Computed values

- HfNI₃* + H* -> HfNI₂* + HI* on Hf/N-terminated HfN (100): harmonic transition-state theory on RPBE//rev-vdW-DF2 (remark: freeing the products takes more than this barrier; a much lower path may exist; the path's real top is probably higher; only an estimate, as no saddle converged; a reactant or product has no intact minimum) log₁₀(k_1/s⁻¹), forward step, per site with θ = 1 for each adsorbed reactant, T = 200 °C -14.8, log₁₀(k_1/s⁻¹), forward step, per site with θ = 1 for each adsorbed reactant, T = 300 °C -10.0, log₁₀(k_1/s⁻¹), forward step, per site with θ = 1 for each adsorbed reactant, T = 400 °C -6.6
- rearranged form of bare monoclinic HfO2(001), after adsorbing 11.4 HBr per nm², reaction HBr(g) → HBr(surface, split or whole), 1.05 nm² cell: r2SCAN+rVV10 (remark: not checked against measurements; a rebuilt layer, which a real surface needn't reach) mean energy change of the reaction on going from zero to this coverage -1.27 eV, average reaction energy from 8.5 per nm² to this coverage -0.67 eV
- h-boron nitride, (Be_B–Be_B) defect complex, at the measured lattice, charge 0, spin 1, about C1 symmetry, nucleus: B with 3 N at 1.42 to 1.44 Å, 1.42 Å from the atom with the most spin: DFT-HSE06 (remark: in a test radical the isotropic part was over 25% off the all-electron value) isotropic ¹¹B hyperfine coupling constant -11.3 MHz, dipolar hyperfine coupling T of ¹¹B (A∥ = a_iso + 2T) 1.91 MHz
- SiF₃–OSi(OH)₃ + H₃O⁺(aq) (Si–O acid hydrolysis, SiO₂ cluster model), no further explicit solvent waters, etchant at 1 M, associative pathway: PBE0-D3(BJ)/SMD//B3LYP-D4 (remark: this method missed its lab check; the change with temperature is unreliable; with so few waters the barrier may be far off) base-10 logarithm of the per-bond Eyring rate in s⁻¹ at 80 °C and an etchant concentration of 1 mol L⁻¹ -4.5, base-10 logarithm of the per-bond Eyring rate in s⁻¹ at 160 °C and an etchant concentration of 1 mol L⁻¹ -2.4
- V_O defect in amorphous In-Si oxide, In/Si = 5/1: HISS (remark: a learned potential made the glass; not checked against measurements) σ_sites of the minimum single-hop vacancy hopping barrier, q = +2 0.49 eV
- N on O's site near the interface of SiO2 on the polar faces of Al0.25Ga0.75N, 2.1 Å into the amorphous SiO2 from interface 2, the N face, (000-1), of Al0.25Ga0.75N against SiO2, at a site bonded to 1 Ga + 1 Si: DFT-HSE06 (remark: one site in one model; this method missed its lab check; includes rebonding) optical (vertical) defect level for charge 0 → +1, referenced to the valence band edge of Al₀.₂₅Ga₀.₇₅N 0.02 eV, ionic relaxation energy in charge state +1 after a vertical transition from charge state 0 1.62 eV, mass-weighted atomic displacement on charge capture or emission, ΔQ (+1/0) 6.0 amu^½ Å
- amorphous In-Ga-Zn oxide (In:Ga:Zn = 1:3:2), O atom (bonded to 2 Ga and 1 Zn; 2.98 Å from the defect) at interstitial H (charge -1; as H on metal; nearest metals Zn at 1.8 Å, In at 2.0 Å, Zn at 2.6 Å, Ga at 2.8 Å and Ga at 2.9 Å): LAK on r2SCAN geometries (remark: such values missed their lab check; a learned potential made the glass; usually not the lowest form at this charge) nuclear quadrupole coupling constant C_Q of ¹⁷O 5.09 MHz
- interstitial O near the interface of SiO₂ with the polar 4H-SiC faces, (0001) and (000-1), 0.3 Å into the 4H-SiC from interface 1, the Si face, (0001), of 4H-SiC against SiO2, bonded to 1 C + 1 Si at charge 0, bonded to 2 Si at charge -2, Fermi level at the VBM of 4H-SiC, against O2 molecules: DFT-r2SCAN (remark: one site in one model; not checked against measurements) formation energy, charge state 0 -0.77 eV
- SiH₄* → SiH₃* + H* on Rh(111) with 2.5 Me-amd per nm², 1.57 nm² cell, Me-amd: N,N'-dimethylacetamidinate: optB88-vdW//rev-vdW-DF2 (remark: the same calculation in rev-vdW-DF2 missed its lab check on clean surfaces' barriers; a bond is so stretched that an adsorbate may be little more than its pieces; the path may rise further; only an estimate, as no saddle converged) reverse reaction barrier with respect to separately adsorbed products 2.43 eV
- bond cleavage in SiH₃SiHSiH₃* yielding SiH₃SiH* and SiH₃* on the Sc/Si-terminated (010) facet of ScSi (axes chosen so that c < a < b): r2SCAN+rVV10//rev-vdW-DF2 (remark: the same calculation in rev-vdW-DF2 missed its lab check) reaction barrier measured from the adsorbed reactant 0.31 eV
- wurtzite indium nitride, point defect Pdᵢ, with the chemical potential of palladium at -1.53 eV with respect to the elemental reference phase: r2SCAN with HSE06 band edges (remark: an unsure finite-size correction; a lower state may be missing; the defect may not keep this charge in a larger cell; not checked against measurements) formation energy in the +4 charge state with the Fermi level at the valence band maximum 4.17 eV, formation energy in the +3 charge state with the Fermi level at the valence band maximum 3.71 eV
- SiO2 on Si(001) (model 3), Si dangling bond (backed by three Si, a model of the Pb1 centre) near the interface, 1.0 Å into the Si from interface 1, total charge -1, reaction: Si-H → H in one of that atom's back bonds: DFT-r2SCAN (remark: one path at one site in one model; a carrier stays in the bands, so the reacting atoms have another charge; the same calculation in HSE06 missed its lab check) forward activation energy 1.92 eV, activation energy for the reverse reaction, E_a,r 0.04 eV, energy of reaction (final minus initial state) 1.87 eV